Computed values

Q: What does r2SCAN give for tetragonal Pd$_2$Si (space group I4/mmm) (non-spin-polarized)?
A: The mass density is 8.71 g/cm^3, the atomization energy per atom is 4.91 eV/atom and the total density of states (TDOS) at E$_F$ is 0.36 per eV per atom.
In experiments on Pd2Si (Fe2P type, P-62m), the density is 9.589 g/cm³ (X-ray density).

Task: estimate the r2SCAN result for tetragonal Gd$_2$Cu$_2$In (space group P4/mbm).
Answer: formation enthalpy -0.39 eV/atom

Q: What does r2SCAN+rVV10 give for hexagonal RbRhPb$_3$ (space group P6$_3$/mmc)?
A: The formation enthalpy is -0.16 eV/atom.

Task: estimate the r2SCAN result for rhombohedral NaAsF$_6$ (space group R$\bar{3}$).
Answer: mass density 3.24 g/cm^3, energy above the convex hull of competing phases -184 meV/atom and atomization energy per atom 3.74 eV/atom

Q: What does r2SCAN give for cubic K2SiH6 (space group Fm-3m)?
A: The mean atomic volume is 13.0 A^3/atom.

Q: What does r2SCAN+U give for triclinic Ba$_2$Co$_2$O$_5$ (space group P$\bar{1}$)?
A: The net magnetization is 0.06 Bohr magnetons per atom.

Task: estimate the r2SCAN+rVV10 result for monoclinic OsOF$_3$ (space group Cc).
Answer: mean atomic volume 12.2 A^3/atom

Q: What does r2SCAN give for cubic Li$_2$As (space group Fm$\bar{3}$m)?
A: The mean atomic volume is 18.3 A^3/atom.